First-principles data

At the r²SCAN level, Sb₂Ga₂PAs₃ (F4̄3m) shows a mass density of 4.785 g cm⁻³, a mean NN distance of 2.537 Å, a unit-cell parameter a of 12.10 Å and a mean bond length between the Sb site and its 4 nearest neighbours of 2.731 Å. At the r²SCAN level, HfSi₃C₂Ge₂ (P4̄m2) shows a mass density of 5.929 g cm⁻³, a mean NN distance of 2.130 Å, a unit-cell parameter a of 3.098 Å, a c-axis length of 12.61 Å and a mean bond length between the Hf site and its 4 nearest neighbours of 2.762 Å.